{"compound": "HfZr2TiS8", "space_group": "Pm", "system": "sheet, 2 layers", "method": "r2SCAN+D3(BJ)", "cleavage energy [J/m²]": 0.38}
{"compound": "PdNb2S6", "space_group": "C2/m", "system": "sheet, 1 layer", "method": "rev-vdW-DF2", "cleavage energy [J/m²]": 0.38}